Simulation summary

Within SOGGA, Sc3TiZn4 (space group P4/mmm) is found to have a DOS near E_F (about ±0.2 eV) of 0.953 states/eV per atom. Hf6NbCr2In3 (space group Cmmm) was studied in LDA (VWN), where its DOS near E_F (about ±0.4 eV) equals 0.810 states/eV per atom. Bi3Sb3WO12 (space group R3) was studied in MS0, where its ΔH_f equals -1.47 eV atom⁻¹. Within PBEsol+D3(BJ), CsRbCu2BrCl3 (space group Cm) is found to have a ΔH_f of -1.43 eV atom⁻¹. Within PBEsol, ZrTaV10 (space group C2/m) is found to have a bulk modulus K of 177 GPa. Within MACE-MPA-0 (machine-learned potential), ZrNiCuAl (space group F-43m) (under biaxial strain of -0.75% in the (001) plane) is found to have an E_strained − E_unstrained of 0.795 meV atom⁻¹ and an avg. in-plane stress (+ = tension) of -1.141 GPa. Within r2SCAN+D3(BJ)-ATM+SOC, NbZrCN (space group Pmm2) is found to have a cell volume per atom of 11.6 Å3/atom. Within PBEsol+D3(BJ), MgZnO2 (space group P-6m2) (at 4 gigapascals) is found to have a cell volume per atom of 10.7 Å3/atom. Within r2SCAN, Heusler TiRu2Al (space group Fm-3m) is found to have a ΔH_f of -0.84 eV atom⁻¹. Within PBEsol, Sr4OSe3 (space group R-3m) (remark: doubtful: differences from other cells or methods may come from unequal k-meshes, smearings or other settings) is found to have a static ε_r of 24.8. ZrVCSi (space group P-3m1) was studied in PET-OMAD-S (machine-learned potential), where its cell volume per atom equals 13.4 Å3/atom. Hf3SnC (space group Pm-3m) was studied in r2SCAN, where its DOS near E_F (about ±0.2 eV) equals 0.743 states/eV per atom, its ħω_p (directional average) equals 3.544 eV and its ρ × λ (directional average) equals 14.75 10⁻¹⁶ Ω m². CuAlBi (space group P63mc) was studied in MS2, where its DOS near E_F (about ±0.2 eV) equals 0.403 states/eV per atom. Within PBEsol, In3B2As4Sb (space group R3m) is found to have a ΔH_f of 0.29 eV atom⁻¹. Within PET-OMAD-S (machine-learned potential), Au5In (space group P4/mmm) is found to have a G_VRH of 14.46 GPa, an E_Hill of 41.84 GPa, a second-order elastic constant C11 of 129.3 GPa, a second-order elastic constant C12 of 124.8 GPa, a second-order elastic constant C13 of 126.4 GPa and a second-order elastic constant C33 of 215.2 GPa. Within HSE06+D3(BJ), BeZnI3Br (space group P1) is found to have a cell volume per atom of 32.8 Å3/atom. CrB-type YSi (space group Cmcm) was studied in r2SCAN, where its cell volume per atom equals 21.7 Å3/atom. Ti2MoAl3 (space group P2/m) was studied in r2SCAN+D3(BJ), where its theoretical energy band gap equals 0.00 eV. 2H-molybdenum(IV) telluride (space group P63/mmc) ([11-20]–[0001] shear strain: +3.6%) was studied in vdW-DF-cx, where its theoretical energy band gap equals 0.62 eV. Experimentally, unstrained MoTe2 (2H, P63/mmc) has a band gap of 1.0 eV (indirect, bulk). KAu2PSe4 (space group I222) (at 1.5 GPa) was studied in SOGGA (remark: doubtful: the gap is so narrow that the bands may be crossed or inverted), where its theoretical smallest direct gap equals 0.035 eV. ZrV2C2 (space group Immm) (in the unit cell of ZrTa2C2) was studied in r2SCAN, where its electron-phonon resistivity at 300 K equals 28.3 μΩ cm. Within rVV10, TiSnS2Te2 (space group P3m1) is found to have a second-order elastic constant C33 of 30.20 GPa, a second-order elastic constant C44 of 4.39 GPa and a Voigt-Reuss-Hill Poisson ratio ν_VRH of 0.358. Within HSE06, Ge9C (space group R3m) is found to have a DOS near E_F (about ±0.2 eV) of 0.052 states/eV per atom. Within PET-MAD-S 1.6 (machine-learned potential), BeAg2SnSe4 (space group I-4) is found to have a cell volume per atom of 24.5 Å3/atom.